With r2SCAN+rVV10, we obtain for the ligand transfer F* + Zn(C2H5)2 → C2H5* + ZnF(C2H5), which hands C2H5 to a top Zr atom (originally bonded to 5 F and 3 O) on surface-fluorinated monoclinic ZrO2(-111) (F coverage: 18.0 atoms/nm²) (1.33 nm² cell) (remark: the starting site has a lower form; the surface is metastable, as it has a lower form) a Bader charge of the reacting Zr atom at the transition state of 2.67 e, a Bader charge of the reacting F atom at the transition state of -0.73 e, a Bader charge of the reacting Zn atom at the transition state of 1.02 e and a Bader charge of the reacting C atom at the transition state of -0.44 e. Calculations on the reaction O-H* + O-Zr(OH)3* → (O)2Zr(OH)2* + H2O (condensation; following O-H* + ZrCl4 → O-ZrCl3* + HCl and then O-ZrCl3* + H2O → O-ZrCl2(OH)* + HCl and then O-ZrCl2(OH)* + H2O → O-ZrCl(OH)2* + HCl and then O-ZrCl(OH)2* + H2O → O-Zr(OH)3* + HCl; the grafted Zr is bonded to one O and one OH of the surface) on OH-covered a-SiO2 with 4.1 OH sites per nm² (1.45 nm² cell) with r2SCAN+rVV10 (remark: one patch of a glass that a learned potential made; charges from the smooth valence density) yield a Bader charge on the reacting Zr atom in the transition state of 2.69 e and a Bader charge on the reacting H atom in the transition state of 0.65 e. With r2SCAN+rVV10, we obtain for the reaction O-Zr(NEtMe)3* + H2O → O-Zr(NEtMe)2(OH)* + HNEtMe (co-reactant's ligand exchange; following O-H* + Zr(NEtMe)4 → O-Zr(NEtMe)3* + HNEtMe; the grafted Zr is bonded to one O and one OH of the surface) on hydroxylated h-La2O3(0001) with 10.0 OH/nm² (1.20 nm² cell) (remark: the saddle covers only a later part of the step) a Bader charge of the reacting Zr atom at the transition state of 2.57 e and a Bader charge of the reacting N atom at the transition state of -1.23 e.